Computed values

Calculations on Cd_Al in tetragonal In2AlSb3 in I-4m2 (substituted fraction x = 1/5) with TPSS (remark: doubtful: it includes the strain energy of another functional's geometry) yield a substitution energy E_sub of 0.46 eV.
With MACE-MPA-0 (machine-learned potential), we obtain for half-Heusler TaFeSb in F-43m an enthalpy of formation of -0.17 eV/atom.